DFT results

## InAl₃As₄ (P-43m), germanium incorporated on the indium sublattice (GeIn), ordered alloy
DD-RSH-CAM results
nearest-neighbour distance dNN of Ge (neighbour: As), charge 0: 2.53 Å
Ge off-site displacement, q = 0: 0.00 Å
nearest-neighbour distance dNN of Ge (neighbour: As), charge -1: 2.49 Å
Ge off-site displacement, q = -1: 1.42 Å